Simulation summary

crystal; case; functional; remark; result
Cu(CH3N(CH2)CH2CH(CH3)O) adsorbed on Al/Cu-terminated θ-CuAl2(101); -; optB88-vdW//rev-vdW-DF2; "the same calculation in rev-vdW-DF2 missed its lab check; the surface itself rearranges"; ΔE_form, energy zero set by solid Cu and CH₄, NH₃, H₂O and H₂ gases 2.87 eV
HCOO on Ru(0001) with 2.9 preadsorbed CH₂CHCH₂ per nm²; slab cell with a surface area of 1.02 nm²; rev-vdW-DF2; this method missed its lab check on clean surfaces; "ΔE_f (vs. H₂O(g), CH₄(g), H₂(g)) 0.51 eV; adsorption energy relative to that on the clean surface (positive = destabilized) -0.17 eV"
vacant oxygen site near the boundary between amorphous SiO₂ and the (2̄01) face of β-phase Ga₂O₃; 5.8 Å into the amorphous SiO2 from interface 2, at a site bonded to 2 Si, Fermi level at the VBM of β-Ga2O3, against O2 molecules; hybrid DFT (HSE06); "one site in one model; not checked against measurements"; formation energy, charge state 0 5.89 eV